We ran DFT (r2SCAN) on Np2ONS (P3m1) and found that its formation energy is -2.52 eV per atom.
We ran DFT (r2SCAN) on CaSe2O5 (C2/c) and found that its formation energy is -1.56 eV per atom.
When V6MnNi (P4/mmm) is calculated with DFT (r2SCAN), the formation energy is -0.08 eV per atom.
When KCeCoF6 (P-31c) is calculated with r2SCAN+U, the formation energy is -3.35 eV per atom.
When KAcSnS4 (P21/m) is calculated with r2SCAN+rVV10, the formation energy is -1.50 eV per atom.
We ran r2SCAN+U on Cs3Mn2Cl2F5 (I4/mmm) and found that its formation energy is -2.69 eV per atom.
When Tl3MnBr6 (P-1) is calculated with r2SCAN+U+rVV10, the formation energy is -0.94 eV per atom.
When HfPdP (P-62m) is calculated with DFT (r2SCAN), the formation energy is -1.02 eV per atom.
When Sc4SnC2As (P-6m2) is calculated with DFT (r2SCAN), the formation energy is -0.89 eV per atom.
When Y2NiPdAl4 (Amm2) is calculated with DFT (r2SCAN), the formation energy is -0.75 eV per atom.
When Ca3PaPu2N6 (C2/m) is calculated with DFT (r2SCAN), the formation energy is -1.56 eV per atom.
When Sr2Pt3CuGa4 (P-4m2) is calculated with DFT (r2SCAN), the formation energy is -0.80 eV per atom.
When Ba2CeYO5 (Cmc21) is calculated with r2SCAN+U, the formation energy is -3.34 eV per atom.
We ran DFT (r2SCAN) on Zr2Ti2BiAs (I4mm) and found that its formation energy is -0.70 eV per atom.
When TaNi2Pt6 (C2/m) is calculated with DFT (r2SCAN), the formation energy is -0.37 eV per atom.
We ran r2SCAN+U on CsBa2Fe2F11 (I4/mmm) and found that its formation energy is -3.33 eV per atom.
We ran DFT (r2SCAN) on TaNb2Mn (P4/mmm) and found that its formation energy is 0.05 eV per atom.
We ran DFT (r2SCAN) on Ca2NiAl3 (R-3m) and found that its formation energy is -0.34 eV per atom.
We ran DFT (r2SCAN) on Sc4Pd2CuGa (R-3m) and found that its formation energy is -0.69 eV per atom.
We ran r2SCAN+rVV10 on Na3NpPu2Se6 (C2/m) and found that its formation energy is -1.76 eV per atom.
We ran DFT (r2SCAN) on Sc5Rh6In (Cmmm) and found that its formation energy is -1.02 eV per atom.
When Na2BiPuSe4 (P2/m) is calculated with r2SCAN+rVV10, the formation energy is -1.31 eV per atom.
We ran r2SCAN+U on CaCuO2 (P21/m) and found that its formation energy is -1.98 eV per atom.
We ran DFT (r2SCAN) on Mg6CoGa2 (Imm2) and found that its formation energy is -0.06 eV per atom.
We ran DFT (r2SCAN) on Ba2IrPtGe (P4/nmm) and found that its formation energy is -0.73 eV per atom.
We ran DFT (r2SCAN) on BiCu2RuO6 (C2/c) and found that its formation energy is -0.91 eV per atom.
When KBiGa2I6 (R3) is calculated with r2SCAN+rVV10, the formation energy is -0.62 eV per atom.
We ran DFT (r2SCAN) on La2RuCu (Amm2) and found that its formation energy is -0.19 eV per atom.
When YGaNpO6 (P-31c) is calculated with DFT (r2SCAN), the formation energy is -2.97 eV per atom.
When Ca12P5N2 (C2/m) is calculated with r2SCAN+rVV10, the formation energy is -1.13 eV per atom.
We ran r2SCAN+rVV10 on C7H5BrN2 (P21/c) and found that its formation energy is 0.02 eV per atom.
When Sc4Ir7Si6 (Im-3m) is calculated with DFT (r2SCAN), the formation energy is -1.13 eV per atom.